Calculated properties

Q: What does r2SCANh give for SV (space group P21/m, No. 11)?
A: The net magnetic moment is 0.0 μB per atom.

Q: What does DFT-r2SCAN give for Sn3VMo3SbO16 (space group Cmm2) (remark: the magnetic order is undecided)?
A: The net magnetic moment is 0.1 μB per atom.

Task: estimate the DFT-r2SCAN result for Fe2Ni13Te (space group P4/mmm).
Answer: net magnetic moment 0.9 μB per atom

Task: estimate the DFT-r2SCAN result for Co2Rh (space group C2/m, No. 12).
Answer: net magnetic moment 1.6 μB per atom

Q: What does DFT-HSE06 give for CaCdO2 (space group P4/mmm, No. 123)?
A: The net magnetic moment is 0.0 μB per atom.

Task: estimate the DFT-r2SCAN result for TiPd3 (space group I4/mmm).
Answer: net magnetic moment 0.0 μB per atom

Q: What does DFT-r2SCAN give for Ca2PaRu2 (space group I4/mmm, No. 139)?
A: The net magnetic moment is 0.0 μB per atom.

Task: estimate the DFT-r2SCAN result for Al2NiO (space group P-4m2, No. 115).
Answer: net magnetic moment 0.0 μB per atom

Task: estimate the r2SCAN+rVV10 result for CsCuS7Te (space group P-1, No. 2).
Answer: net magnetic moment 0.0 μB per atom

Task: estimate the DFT-HSE06 result for La2Ti2O7 (space group Cmc21).
Answer: net magnetic moment 0.0 μB per atom

Task: estimate the DFT-r2SCAN result for CrO6Y2 (space group P42/nnm, No. 134).
Answer: net magnetic moment 0.0 μB per atom

Task: estimate the DFT-r2SCAN result for K2OsO4 (space group I4/mmm) (remark: the magnetic order is undecided).
Answer: net magnetic moment 0.2 μB per atom

Q: What does rev-vdW-DF2 give for BF8Sb (space group Cmcm, No. 63)?
A: The net magnetic moment is 0.0 μB per atom.

Task: estimate the DFT-PBEsol result for AgCuNa2PdPt (space group P-1, No. 2).
Answer: net magnetic moment 0.0 μB per atom

Task: estimate the DFT-r2SCAN result for O10V3W (space group Pm, No. 6) (remark: the magnetic order is undecided).
Answer: net magnetic moment 0.0 μB per atom

Q: What does r2SCAN+D4 give for Li3Ag14IBr18 (space group Cm)?
A: The net magnetic moment is 0.0 μB per atom.

Q: What does DFT-r2SCAN give for Pt8TeZn6 (space group P4/mmm, No. 123)?
A: The net magnetic moment is 0.0 μB per atom.

Task: estimate the DFT-r2SCAN result for GaHIn2O5 (space group Pmn21, No. 31).
Answer: net magnetic moment 0.0 μB per atom

Q: What does r2SCAN+rVV10 give for As9Bi7O23 (space group P1, No. 1)?
A: The net magnetic moment is 0.0 μB per atom.

Q: What does r2SCANh give for cubic antiperovskite Mg3NSb?
A: The net magnetic moment is 0.0 μB per atom.

Task: estimate the DFT-r2SCAN result for B2 TcTi.
Answer: net magnetic moment 0.0 μB per atom

Q: What does DFT-r2SCAN give for ZrZn3Al4 (space group P4/mmm)?
A: The net magnetic moment is 0.0 μB per atom.

Q: What does DFT-HSE06 give for CsAs3O6 (space group C2/c)?
A: The net magnetic moment is 0.0 μB per atom.

Q: What does DFT-r2SCAN give for LaZr4(CN2)2N5 (space group R3m)?
A: The net magnetic moment is 0.0 μB per atom.